First-principles data

Ge_Ga (site 1 of 4) in Ga₄In₄PSb₇ in Pm, monoclinic (1-in-8 replacement) was studied in PBEsol (remark: doubtful), where its substitution energy equals 0.85 eV.
Within MACE-MPA-0 (machine-learned potential), In_Zn in Ga₂ZnMg₅ in P6₃/mmc, hexagonal (1-in-6 replacement) is found to have a substitution energy of 0.36 eV.
Within MACE-MPA-0 (machine-learned potential), I substituting for Se in TaMo3S6Se2 in P-6m2 (1 in 8) (remark: doubtful: it includes the strain energy of another functional's geometry) is found to have a substitution energy of 0.87 eV.
Within MACE-MPA-0 (machine-learned potential), Cd_Ag in GaZnAg₂Ca₄ in R3̄m, rhombohedral (1-in-8 replacement) is found to have a substitution energy of -0.10 eV.
Within rVV10, Hf substituting for Sc in Sc2FeCo3 in R-3m (1 in 8) (remark: doubtful: it includes the strain energy of another functional's geometry) is found to have a substitution energy of -0.05 eV.
Ti_Sc in AlIn₂Sc₂N₅ in R3̄m, rhombohedral (1-in-8 replacement) was studied in LDA (remark: doubtful: it includes the strain energy of another functional's geometry), where its substitution energy equals 1.25 eV.
Within MACE-MPA-0 (machine-learned potential), Mn_V (next to 8 V) in RuV₇ in Im3̄m, cubic (1-in-28 replacement) is found to have a substitution energy of -0.28 eV.
Within PBEsol, Cd_Cu in CuIrSr₂O₆ in I4/m, tetragonal (1-in-5 replacement) (remark: not the ground state) is found to have a substitution energy of -0.44 eV.
Within r²SCAN, Zr_Ti in InTiHfN in P3̄m1, trigonal (1-in-8 replacement) is found to have a substitution energy of 0.09 eV.
Si_In (site 2 of 3) in Al₃In₃P₅As in P1, triclinic (1-in-6 replacement) was studied in PET-OMat-S (machine-learned potential), where its substitution energy equals 0.65 eV.
Within LDA, Sn substituting for As in Cs3As in P63cm (1 in 6) (remark: doubtful: it includes the strain energy of another functional's geometry) is found to have a substitution energy of 1.38 eV.
Ti_Mn in AlFeMnMo in P4mm, tetragonal (1-in-8 replacement) was studied in LDA (remark: doubtful: it includes the strain energy of another functional's geometry), where its substitution energy equals 0.84 eV.
Al_Hg (site 2 of 2) in Zn₃Hg₂Se₄Te in Cm, monoclinic (1-in-6 replacement) was studied in r2SCAN+SOC (remark: doubtful: it includes the strain energy of another functional's geometry), where its substitution energy equals -1.02 eV.
Bi_Ru in marcasite-type ruthenium dinitride (1-in-8 replacement) was studied in BLYP (remark: doubtful: it includes the strain energy of another functional's geometry), where its substitution energy equals 2.79 eV.
Ag_Pt in Cu₃PtLa₂ in Fmmm, orthorhombic (1-in-6 replacement) was studied in HSE06, where its substitution energy equals 1.83 eV.
Sb substituting for Se (next to 3 W) in TaW3S4Se4 in Pmm2 (1 in 8) was studied in r2SCAN+D3(BJ), where its substitution energy equals 2.32 eV.
Within LDA, Pd_Co in Al₃Co₂Si in Fd3̄m, cubic (1-in-8 replacement) (remark: doubtful: it includes the strain energy of another functional's geometry) is found to have a substitution energy of 0.68 eV.
Within TM, Fe_Rh in RhZrP in Pnma, orthorhombic (1-in-8 replacement) (remark: doubtful: it includes the strain energy of another functional's geometry) is found to have a substitution energy of 0.90 eV.
Within PBEsol, Ti_Hf (3-fold site) in Hf₄SeS in P6̄m2, hexagonal (1-in-16 replacement) is found to have a substitution energy of 0.23 eV.
Within HSE06, Mg substituting for Ti in TiRh7 in Fm-3m (1 in 4) (remark: doubtful) is found to have a substitution energy of 1.34 eV.
Fe_Ni in NiRu₂Sc₃ in P4/mmm, tetragonal (1-in-4 replacement) was studied in HSE06 (remark: doubtful: it includes the strain energy of another functional's geometry), where its substitution energy equals 0.96 eV.
Within PBEsol, Ru_Co (site 1 of 2) in Al₂PtCo₂IrMn₂ in P4̄m2, tetragonal (1-in-8 replacement) is found to have a substitution energy of 0.00 eV.
Within r²SCAN, P_S (site 1 of 3) in a sheet of WTaS₃Se (1-in-18 replacement) is found to have a substitution energy of 1.92 eV.
Within r²SCAN, Sb_Pd (site 1 of 2) in NiPd₃Se₄ in P4₂/m, tetragonal (1-in-12 replacement) is found to have a substitution energy of 0.76 eV.